Computed values

Compound	Space group	Case	Theory	Remark	Result
Mn at the (10-12)[1-210] symmetric tilt grain boundary in hcp Ru	-	one solute atom per 0.69 nm²	RPBE	the same calculation in r2SCAN missed its lab check	solute binding energy at the most stable site relative to a substitutional site in bulk Ru, negative if bound -0.41 eV
an In vacancy with added H near the interface of amorphous Al2O3 on bixbyite In2O3(001)	-	3.7 Å into the bixbyite In2O3 from interface 1	HSE06	one site in one model	total spin magnetisation in charge state +1 1 μ_B; length of the shortest bond formed by the H atom, with O, charge state +1 0.967 angstrom; net atomic charge on the H atom from IAO population analysis, charge state +1 0.40 e; largest local magnetic moment by Hirshfeld analysis, on O, charge state +1 0.49 μ_B
gas-phase reaction ZrCl(OMe)3 → Zr(OMe)3 + Cl	-	-	a collision-limit estimate on ωB97M(2)//PBE0-D3(BJ)	not checked against measurements	common logarithm of an upper bound on the high-pressure-limit rate constant in s⁻¹ at 200 °C -37.4; common logarithm of an upper bound on the high-pressure-limit rate constant in s⁻¹ at 300 °C -27.7; common logarithm of an upper bound on the high-pressure-limit rate constant in s⁻¹ at 400 °C -20.9
amorphous oxide with a metal composition of In:Ga:Zn = 1:2:1	-	O atom (neighbours Ga at 1.82 Å (which has 3 O), Zn at 1.88 Å (4 O), Zn at 2.06 Å (4 O); 3.15 Å from the defect) at an O vacancy (charge +1; the missing O was bonded to 1 In, 2 Ga and 1 Zn; nearest metals Ga at 1.9 Å, Zn at 2.0 Å, In at 2.3 Å, Ga at 2.5 Å and Ga at 3.1 Å)	LAK on r2SCAN geometries	not checked against measurements; a learned potential made the glass; this form is never the stable one in HSE06	oxygen-17 isotropic hyperfine coupling (HFC) -29.4 MHz; smallest-magnitude principal value of the ¹⁷O hyperfine tensor -17.7 MHz; intermediate-magnitude principal component of the oxygen-17 hyperfine interaction -18.0 MHz; principal ¹⁷O hyperfine coupling constant of largest magnitude -52.5 MHz
orthorhombic molybdenum monoboride	-	unit cell chosen so that c < a < b	PBEsol + Boltzmann transport with electron-phonon scattering	the same calculation in r2SCAN missed its lab check	electron-phonon resistivity at 295 K along [100] 15.1 μΩ·cm; ρb(295 K), phonon-limited 11.9 μΩ·cm; phonon-limited electrical resistivity along c at 295 K 10.4 μΩ·cm; phonon-limited electrical resistivity at 295 K from the direction-averaged conductivity 12.2 μΩ·cm; electron mean free path λ at 295 K, from the ρλ product and the phonon-limited resistivity 5.85 nm
Nb + Tl system (two neutral atoms in free space)	-	lowest-lying state found, measured from the free-atom dissociation limit	scalar-relativistic LDA	not checked against measurements	pair interaction energy at an interatomic distance of 0.8 Å 727.1 eV; pair interaction energy at an interatomic distance of 0.9 Å 442.5 eV; pair interaction energy at an interatomic distance of 1 Å 277.2 eV
shorted FeCAP made of (001)-oriented Pca21 Hf₀.₅Zr₀.₅O₂ and Mo(110) electrodes	-	8 cation planes thick, ordered alloy, bcc Mo strained to fit the film, abrupt single-domain model, polarization counted from cubic fluorite, polarized from bottom to top, with one O vacancy between cation planes 6 and 7 from the bottom, on a site that is fourfold in the bulk, one per 79 Å², neutral cell, planes counted from the interface that the polarization points away from	r2SCAN+rVV10	not checked against measurements	layer-resolved density of states at EF for cation layer 1 0.098 per eV per cation; layer-resolved density of states at EF for cation layer 2 0.0059 per eV per cation; layer-resolved density of states at EF for cation layer 3 0.00033 per eV per cation; layer-resolved density of states at EF for cation layer 4 3e-05 per eV per cation; layer-resolved density of states at EF for cation layer 5 6.2e-05 per eV per cation; layer-resolved density of states at EF for cation layer 6 0.00089 per eV per cation
SiHF₃ adsorbed on tetragonal MoSi₂(110) with mixed Mo/Si termination	-	-	detailed balance with unit sticking on r2SCAN+rVV10//rev-vdW-DF2	the same calculation in rev-vdW-DF2 missed its lab check on binding energies	log10(k_des/s⁻¹) at 200 °C 3.6; log10(k_des/s⁻¹) at 300 °C 5.7; log10(k_des/s⁻¹) at 400 °C 7.2
Zn (single atom) / free-standing pristine 1L GaS	-	relaxed adsorbed position, 64 atoms per periodic cell of the sheet	HSE06+rVV10 on r2SCAN+rVV10 geometries	-	top filled electronic level, measured from the vacuum level on the side where the atom sits -6.09 eV; ε_LUMO relative to E_vac on the atom's side -3.64 eV
SiH3Br adsorbed on Si-terminated Mo3Si(110)	-	-	detailed balance with unit sticking on rev-vdW-DF2	this method missed its lab check on binding energies; some starts fell apart, so it may be short-lived	log10(k_des/s⁻¹) at 200 °C -0.1; log10(k_des/s⁻¹) at 300 °C 2.8; log10(k_des/s⁻¹) at 400 °C 4.9
NH2 adsorbed on Si(100)-(2×1), with one NH2 and one H on each dimer, and every NH2 on the same side of the row	-	coverage 0.85 per nm², reacted: its N on 2 Si, inserted into a surface bond, and in the surface 1 Si-Si bond opened	rev-vdW-DF2//r2SCAN+rVV10	not checked against measurements; electrons probably enter the slab's conduction band, so it's sensitive to the cell and method; other products may be lower	adsorption energy of the reacted state relative to the gas-phase molecule (negative if exothermic) -2.46 eV
the gas-phase dissociative electron attachment e⁻ + GeH3(NCO) → GeH3 + NCO⁻	-	-	r2SCAN-D4//ωB97X-D3(BJ)	not checked against measurements	0 K thermochemical limit for the reaction 0.64 eV
polar Pca2₁ Hf₀.₅Zr₀.₅O₂ containing Mg on 3.12% of cation sites together with compensating O-site vacancies on 1.56% of O sites	-	Zr₁₆Hf₁₅MgO₆₃ SQS (one configuration), (111) film, in-plane strain -3% biaxial, single domain, long axis labelled 1, polarization axis labelled 3 with its sense taken from the fluorite parent	PBEsol	not checked against measurements	second-order elastic constant C11 419 GPa; second-order elastic constant C22 399 GPa; second-order elastic constant C33 378 GPa; second-order elastic constant C23 139 GPa; second-order elastic constant C13 145 GPa; second-order elastic constant C12 182 GPa
CH3C(N)N adsorbed on Cu(111)	-	-	rev-vdW-DF2	-	net adsorbate charge (Bader partitioning of the electron density) -1.22 e; ΔΦ upon adsorption (1 adsorbate per 0.9 nm²) -0.32 eV; highest-frequency harmonic mode of the adsorbate 3051 cm^-1
non-crystalline SiO₂ with 1 mol of OH per 6 mol of Si (simulation cell Si₃₆O₇₅H₆)	-	reaction Si-OH + H2O → Si-OH + H2O of one molecule with one Si-OH bond, reaction at Si in 4-fold O coordination, cleaving a representative 1.6 Å bond to O that links 1 H and 1 Si at an angle of 126°	r2SCAN on r2SCAN+rVV10 geometries	barely checked against measurements; the glass is a bond-switching model; probably about 0.2 eV too low, to judge by coupled cluster on molecules	saddle-point energy (isolated molecule + pristine glass taken as zero) 1.02 eV
Si-terminated bare CoSi₂(111) surface (outermost trilayer Si-Co-Si)	-	Cl atom (bonded to Zr; one of 2 alike) of intact adsorbed ZrCl4, at a coverage of 0.91/nm²	r2SCAN+rVV10	at best metastable, as a reacted form is lower	Cl–Zr bond length 2.37 angstrom; height h above the top non-H atom of the adsorbate-free slab 3.2 angstrom
HfO₂(1̄11) (monoclinic, hydroxylated, 2.3 terminal OH nm⁻² + 2.3 bridging OH nm⁻²)	-	N atom (in C10H31N5Ta; bonded to 2 C and Ta; one of 4 alike) of reacted Ta(NMe2)5 (turned into C10H31N5Ta (with H from the slab, on Hf and O)), at a coverage of 0.76/nm²	r2SCAN ΔSCF on r2SCAN+rVV10 geometries	not checked against measurements; other products may be lower	core-level N 1s binding-energy shift (relative to N bonded to 2 C and Ta in gaseous Ta(NMe2)5, the mean over its unlike such atoms) -0.55 eV; initial-state part of the N 1s shift (relative to N bonded to 2 C and Ta in gaseous Ta(NMe2)5, the mean over its unlike such atoms) 0.43 eV; final-state (screening) part of the N 1s shift (relative to N bonded to 2 C and Ta in gaseous Ta(NMe2)5, the mean over its unlike such atoms) -0.98 eV
Ta₃B₂	#127	(001) single crystal, transport along [100], fully diffuse surface scattering (p = 0)	r2SCAN + a Boltzmann size-effect model	not checked against measurements; its bulk resistivity comes from a calculation that missed its lab check	resistivity of a 5 nm wide square wire at 295 K 58.1 μΩ·cm; resistivity of a 10 nm wide square wire at 295 K 34.4 μΩ·cm; resistivity of a 20 nm wide square wire at 295 K 22.3 μΩ·cm
interstitial oxygen near the interface between amorphous HfO₂ and the underlying amorphous InGaZnO₄	-	1.4 Å from interface 1 in a-InGaZnO₄, bonded to 1 O for q = +2 and to 1 Ga + 3 Zn for q = -2	HSE06	one site in one model; a metastable level; the glass itself may hold the carrier; includes a wider rearrangement of the stack; the defect moves or rebonds away from this site; this method missed its lab check; includes rebonding	mass-weighted displacement ΔQ between charge states 0 and -1 7.1 amu^½ Å
N on O's site in amorphous In-Ga-Zn oxide (In:Ga:Zn = 1:3:2)	-	mean over sites	HSE06	a learned potential made the glass; not checked against measurements, and a related check on crystals missed; a single hole may be bound too weakly	effective correlation energy U 0.03 eV
clean (0001) surface of cobalt	-	C atom (bonded to 3 H and C) of intact adsorbed acetic acid, at a coverage of 1.19/nm²	r2SCAN ΔSCF on r2SCAN+rVV10 geometries	not checked against measurements	C 1s XPS shift, initial-state part (ref. C bonded to 3 H and 1 C in AcOH gas, Φ of adsorbate-free surface added) 1.62 eV
hydrogenated amorphous silicon carbonitride (SiCN:H) with 39% H (modelled as Si36N22C28H54)	-	reaction Si-N + HBr → Si-Br + H-N of one molecule with one Si-N bond, at one 1.77 Å bond picked for a low transition state, with the attacked Si bonded to 1 H, 1 N and 2 C, and the leaving N to 1 H and 2 Si at angles of 114° and 121° to the bond	r2SCAN on r2SCAN+rVV10 geometries	the same calculation in r2SCAN+rVV10 missed its lab check on reaction energies; the glass is a bond-switching model	E(product) − E(empty glass) − E(free molecule) -1.37 eV
amorphous Si3N4 with 4.3 NH2 and 4.3 NH per nm²	-	reaction N-H* + GeH4 → N-GeH3* + H2, 1.16 nm² cell, gas at 10 Pa	transition-state theory on ωB97M-V//r2SCAN+rVV10	r2SCAN+rVV10 missed its lab check on sticking probabilities; its edge-sharing tetrahedra may be unusually reactive; one patch of a glass that a learned potential made; the slab has a lower form	log10(r_net / s⁻¹) per site at 150 °C, competing reactions neglected -19.2; log10(r_net / s⁻¹) per site at 250 °C, competing reactions neglected -15.4; log10(r_net / s⁻¹) per site at 350 °C, competing reactions neglected -12.8; log10(r_net / s⁻¹) per site at 450 °C, competing reactions neglected -10.9
amorphous oxide with a metal composition of In:Ga:Zn = 1:3:6	-	O atom (bonded to 2 Ga and 2 Zn; 3.34 Å from the defect) at an O vacancy holding one H (charge -1; as H on metal; the missing O was bonded to 1 Ga and 2 Zn; nearest metals Ga at 1.5 Å, Zn at 1.7 Å, Zn at 1.8 Å, Zn at 2.7 Å and Ga at 3.3 Å)	r²SCAN	such values missed their lab check; a learned potential made the glass; metals trap two of the electrons, and in HSE06 such forms are almost never as stable as charge +1	¹⁷O C_Q -3.14 MHz; quadrupolar asymmetry 0.71